| compound | case | theory | mean Bi charge state from Bader partitioning, positive for electron loss [e] | mean Zr charge state from Bader partitioning, positive for electron loss [e] | mean O charge state from Bader partitioning, positive for electron loss [e] |
|---|---|---|---|---|---|
| orthorhombic antipolar ZrO2 (space group No. 61, Pbca) containing bismuth on 6.25% of its cation sites and charge-balancing oxygen vacancies on 1.56% of its O sites | cell and ions relaxed to zero stress, single Zr30Bi2O63 SQS cell | r2SCAN+rVV10 | 1.99 | 2.69 | -1.34 |